First-principles data

With RPBE, we obtain for HCHO adsorbed on bare Co(0001) (coverage 1.19 per nm², intact) a shortest bond from adsorbate C to surface Co of 1.99 Å.